Simulation summary

PBEsol run on yttrium aluminum silicide YAl2Si2 (P-3m1) finished: ρph(300 K) in the ab plane = 10.09 μΩ·cm, phonon contribution to the c-axis resistivity at 300 K = 95.32 μΩ·cm, electron-phonon coupling constant λ = 0.257
GLLB-SC run on fluorite CdF2 (Fm-3m) finished: theoretical band gap = 6.21 eV; vs experiment: band gap 8.0 eV (approximate)